* Ag4PdNiSn2 [P-4m2]: PET-OMat-S (machine-learned potential) (remark: doubtful: it relaxed to a cell whose proportions differ from the given one's by over 8%) average volume per atom 18 Å^3/atom
* B6N5Sb [P-62m]: SCAN calculated smallest direct gap 0.205 eV
* AsSI [Pnma], +1% biaxial strain in the (001) plane: PET-OMat-S+D3(BJ) (machine-learned potential) average volume per atom 27 Å^3/atom
* EuH2 [Fm-3m]: DFT (PBEsol) average v_F 1.125 10⁵ m/s, largest atomic spin magnetic moment 6.491 μ_B
* MgBrI [P3m1], -0.8% uniaxial strain along [11-20]: GLLB-SC calculated energy band gap 5.6 eV
* ordered W0.75Mo0.25O3 [P4], (001) plane strained biaxially by -1%: DFT (PBEsol) lattice strain Δd/d_0 of the (001) planes 0.312 %
* rutile FeF2 [P42/mnm], -1% biaxial strain in the (001) plane: HSE06 hybrid DFT calculated energy band gap 3.8 eV
* TaZrS3Te [P3m1]: optB88-vdW density of states within about 0.2 eV of the Fermi energy 0.836 states/eV per atom
* Ta3Ge2Si4 [C2], ε_[100] = -2%, uniaxial: DFT (PBE) longest Ta–X distance (X = first-shell neighbor) 3.312 angstrom, average lateral strain 0.364 %
* AgScO2 [P3m1]: DFT (PBEsol) average electron effective mass 0.42 m0
* ordered SrBr1.5I0.5 [P-6m2], (10-10) in-plane biaxial strain of +2.25%, no out-of-plane cell relaxation: DFT-LDA mean nearest-neighbour distance 2.988 angstrom, shortest bond length from Br to its first coordination sphere 2.925 angstrom, longest Br–X distance (X = first-shell neighbor) 3.004 angstrom
* LiB [P63/mmc]: r2SCAN meta-GGA density of states within about 0.2 eV of the Fermi energy 0.142 states/eV per atom
* SrIn2SbP [P63mc]: MACE-MPA-0 (machine-learned potential) average volume per atom 31 Å^3/atom
* HfWTe8 [P422], (001) plane strained biaxially by -2.25%: DFT (PBEsol) density of states within about 0.2 eV of the Fermi energy 0.287 states/eV per atom
* ordered Cd0.5Zn0.5Se [P3m1], ε_[1-100] = -2%, uniaxial: DFT (PBEsol) average lateral strain 0.657 %
* ordered Si0.5Ge0.5 [P-6m2]: HSE06 hybrid DFT calculated energy band gap 0.7 eV; vs observed: Si0.5Ge0.5 (alloy, amorphous): optical gap 1.43 eV (film, hydrogenated a-Si,Ge:H, about 50 at.% Ge, magnetron sputtered, Tauc plot)